Simulation summary

- intermediate formed when ScBr3 undergoes gas-phase ligand exchange with BCl3 to yield ScBr2Cl and BBrCl2, 2S+1 = 1, both reactant-side and product-side bonds present: ωB97M-V//ωB97X-D3(BJ) (remark: not checked against measurements) ΔH_298 with respect to the isolated reactants -51.0 kJ/mol
- product complex of the gas-phase ligand exchange Ti(N(CH3)2)2Cl2 + Si2H6 → TiH(N(CH3)2)Cl2 + CH3N(CH3)SiH2SiH3, 2S+1 = 1: PW6B95-D3(BJ)//ωB97X-D3(BJ) (remark: not checked against measurements) ΔH_298 with respect to the isolated reactants 21.2 kJ/mol
- the reactant complex of the gas-phase protolysis ScCl3 + PH3 → Sc(PH2)Cl2 + HCl, singlet: PW6B95-D3(BJ)//ωB97X-D3(BJ) (remark: not checked against measurements) ΔH_298 with respect to the isolated reactants -86.7 kJ/mol
- reactant complex of the gas-phase ligand exchange W((CH3)3CN)2(N(CH3)2)2 + SiH2Cl2 → W((CH3)3CN)2(N(CH3)2)Cl + SiH2ClN(CH3)2, 2S+1 = 1: PW6B95-D3(BJ)//ωB97X-D3(BJ) (remark: not checked against measurements) ΔH_298 with respect to the isolated reactants -28.2 kJ/mol
- the product complex of the gas-phase protolysis InCp + HBr → InBr + CpH, singlet: ωB97M-V//ωB97X-D3(BJ) (remark: not checked against measurements) ΔH_298 with respect to the isolated reactants -75.1 kJ/mol
- reactant complex of the gas-phase abstraction Ru(C6H6)(chd) + O → Ru(cyclo[CH2CHCHCHCHCH])(C6H6) + OH, triplet; chd: 1,3-cyclohexadiene: ωB97M-V//ωB97X-D3(BJ) (ωB97X-V for some structures) (remark: not checked against measurements) ΔH_298 with respect to the isolated reactants -193.0 kJ/mol
- reactant complex (RC) for the abstraction Al(CH3)3(g) + Br(g) → Al(CH2)(CH3)2(g) + HBr(g), S = 1/2: ωB97M-V//ωB97X-D3(BJ) (remark: not checked against measurements) ΔH_298 with respect to the isolated reactants -120.6 kJ/mol
- reactant complex of the gas-phase addition Nb((CH3)3CN)(N(CH3)2)3 + SiH2Cl2 → Nb(SiH2ClNC(CH3)3)(N(CH3)2)3Cl, 2S+1 = 1: PW6B95-D3(BJ)//ωB97X-D3(BJ) (remark: not checked against measurements) ΔH_298 with respect to the isolated reactants -52.0 kJ/mol
- reactant complex (RC) of SnCl2 + HN(CH3)2 → Sn(N(CH3)2)Cl + HCl, a gas-phase protolysis, 2S+1 = 1: PW6B95-D3(BJ)//ωB97X-D3(BJ) (remark: not checked against measurements) ΔH_298 with respect to the isolated reactants -104.2 kJ/mol
- the reactant complex of the gas-phase ligand exchange W(CH3)6 + AlCl3 → W(CH3)5Cl + Al(CH3)Cl2, singlet: PBE0-D3(BJ)//ωB97X-D3(BJ) (remark: not checked against measurements) ΔH_298 with respect to the isolated reactants -62.0 kJ/mol
- intermediate of the gas-phase ligand exchange AlF3 + Al(N(CH3)2)3 → Al(N(CH3)2)F2 + Al(N(CH3)2)2F, 2S+1 = 1, both reactant-side and product-side bonds present: r2SCAN-D4//ωB97X-D3(BJ) (remark: not checked against measurements) ΔH_298 with respect to the isolated reactants -241.2 kJ/mol
- reactant complex of the gas-phase oxidative addition WCp2 + Cl2 → WCp2Cl2, spin multiplicity 3: ωB97M-V//ωB97X-D3(BJ) (remark: not checked against measurements; strong spin-orbit coupling is left out) ΔH_298 with respect to the isolated reactants -9.0 kJ/mol